According to GGA-PBEsol, a neutral U-on-Ni antisite in UNi4Al in F-43m (24-atom cell, from the pure elements) has a formation energy of 1.70 eV.
According to r2SCAN meta-GGA, a neutral silicon-on-carbon antisite (Si_C) (next to 4 Si) in TiSi2C3 in P3m1 (54-atom supercell, referenced to the pure elements) has a formation energy of 2.87 eV.
At the r2SCAN meta-GGA level, the neutral palladium vacancy (V_Pd) in SrPdSn3 in I4mm (25-atom supercell, referenced to the pure elements) shows a formation energy of 1.66 eV.
At the GGA-PBEsol level, the neutral hydrogen vacancy (V_H) (5-fold site) in hexagonal gadolinium trihydride in P-3c1 (gadolinium-rich, 24 atoms/cell) shows a formation energy of 0.01 eV.
According to DFT-LDA, a neutral C-on-N antisite (site 1 of 3) in ZrNb3CN3 in P3m1 (32-atom cell, from the pure elements) (remark: doubtful: it includes the strain energy of another functional's geometry) has a formation energy of 1.90 eV.
According to MACE-MPA-0 (machine-learned potential), the neutral germanium vacancy (V_Ge) (next to 10 Ni) in CoNi6Ge4 in P3m1 (33-atom supercell, referenced to the pure elements) has a formation energy of 1.19 eV.
At the r2SCAN+rVV10 level, a neutral indium-on-iridium antisite (In_Ir) in Ir2Ni4In2C in P4/mmm (36-atom supercell, referenced to the pure elements) shows a formation energy of 1.45 eV.
At the GGA-PBEsol level, a neutral interstitial hydrogen atom (H_i) in AsP3 in R3 (arsenic-rich, 36 atoms/cell) shows a formation energy of 0.78 eV.
At the r2SCAN meta-GGA level, a neutral yttrium-on-indium antisite (Y_In) in Y8CoIn3 in P63mc (24-atom supercell, referenced to the pure elements) shows a formation energy of 3.13 eV.
According to SOGGA, a neutral iridium-on-zinc antisite (Ir_Zn) in ZnIrF6 in R-3 (32-atom supercell, referenced to the pure elements) (remark: doubtful: it includes the strain energy of another functional's geometry) has a formation energy of 4.01 eV.
According to MACE-MPA-0 (machine-learned potential), a neutral Ge vacancy (next to 2 Ge and 2 Si) in SiGe in P-1 (32-atom cell, Si-rich) has a formation energy of 2.36 eV.
At the HSE06 hybrid DFT level, a neutral interstitial hydrogen atom (H_i) in K2CdPbO4 in P2/m (32-atom supercell, referenced to the pure elements) (remark: doubtful: it includes the strain energy of another functional's geometry) shows a formation energy of 0.17 eV.
At the GGA-PBEsol level, a neutral interstitial helium atom (He_i) in Sc5CuS8 in F-43m (28-atom supercell, referenced to the pure elements) shows a formation energy of 0.50 eV.
According to HSE06 hybrid DFT, a neutral iridium-on-copper antisite (Ir_Cu) in MgIrCuAl in F-43m (32-atom supercell, referenced to the pure elements) (remark: doubtful: it includes the strain energy of another functional's geometry) has a formation energy of -1.31 eV.
At the rVV10 level, a neutral interstitial copper atom (Cu_i) in Bi3SbS3Te3 in Cm (30-atom supercell, referenced to the pure elements) shows a formation energy of 1.03 eV.
According to HSE06 hybrid DFT, the neutral gallium vacancy (V_Ga) (site 6 of 8) in Ga8As3Sb5 in P1 (32-atom supercell, referenced to the pure elements) (remark: doubtful: it includes the strain energy of another functional's geometry) has a formation energy of 3.16 eV.
According to SevenNet-0 (machine-learned potential), a neutral nickel-on-cobalt antisite (Ni_Co) in NiCo2Te4 in I41/amd (28-atom supercell, referenced to the pure elements) has a formation energy of -0.17 eV.
At the r2SCAN meta-GGA level, a neutral potassium-on-cesium antisite (K_Cs) in Cs2KIrH6 in Fm-3m (40-atom supercell, referenced to the pure elements) shows a formation energy of 0.01 eV.
According to HSE06 hybrid DFT, the neutral germanium vacancy (V_Ge) (3-fold site) in Sr2Au2Ge3 in P21/m (28-atom supercell, referenced to the pure elements) (remark: doubtful: it includes the strain energy of another functional's geometry) has a formation energy of 1.03 eV.
At the r2SCAN+rVV10 level, neutral interstitial boron (B_i) in dinickel boride in Pnma (nickel-rich, 24 atoms/cell) (remark: doubtful: it includes the strain energy of another functional's geometry) shows a formation energy of 1.52 eV.
At the r2SCAN meta-GGA level, the neutral nickel vacancy (V_Ni) (site 2 of 4) in CoPd2Ni9 in P4/mmm (48-atom supercell, referenced to the pure elements) shows a formation energy of 1.19 eV.
At the GGA-PBEsol level, a neutral Zr interstitial in SrZr2Pt2 in I4/mmm (25-atom cell, from the pure elements) shows a formation energy of 2.44 eV.
According to r2SCAN meta-GGA, a neutral Co vacancy (next to 4 Co and 8 Ni) in Co2Ni3Cu2 in I4mm (35-atom cell, from the pure elements) has a formation energy of 1.75 eV.
According to PET-OMat-S (machine-learned potential), a neutral Cu vacancy (site 3 of 4) in PdAgCu4Sn2 in Pm (32-atom cell, from the pure elements) has a formation energy of 0.25 eV.
According to MACE-MPA-0 (machine-learned potential), the neutral silicon vacancy (V_Si) (site 2 of 5) in Ge4Si7C in R3 (24-atom supercell, referenced to the pure elements) has a formation energy of 1.82 eV.
At the r2SCAN meta-GGA level, the neutral calcium vacancy (V_Ca) in calcium nitride bromide in R-3m (28-atom supercell, referenced to the pure elements) shows a formation energy of 5.03 eV.
According to PET-OMAD-S+D3(BJ) (machine-learned potential), a neutral antimony-on-arsenic antisite (Sb_As) in Ga4P2AsSb in Pm (32-atom supercell, referenced to the pure elements) has a formation energy of 0.59 eV.
At the GGA-PBEsol level, a neutral zinc-on-magnesium antisite (Zn_Mg) (site 1 of 2) in Mg2Zn4SSe5 in P3m1 (48-atom supercell, referenced to the pure elements) shows a formation energy of 1.05 eV.
At the HSE06 hybrid DFT level, the neutral gallium vacancy (V_Ga) (next to 2 Ga, 6 Zn and 4 Zr) in Zr2Zn3Ga3 in Pmmm (32-atom supercell, referenced to the pure elements) (remark: doubtful: it includes the strain energy of another functional's geometry) shows a formation energy of 2.25 eV.
At the MACE-MPA-0 (machine-learned potential) level, the neutral gallium vacancy (V_Ga) (site 3 of 3) in Ga6PAs5 in P-4m2 (24-atom supercell, referenced to the pure elements) shows a formation energy of 2.97 eV.
At the r2SCAN meta-GGA level, a neutral Pt-on-B antisite in Sr2CaPt6PdB2 in P-1 (36-atom cell, from the pure elements) shows a formation energy of 3.86 eV.
According to r2SCAN meta-GGA, a neutral Al vacancy (site 1 of 2) in Al2TaNbO8 in Cm (36-atom cell, from the pure elements) has a formation energy of 13.67 eV.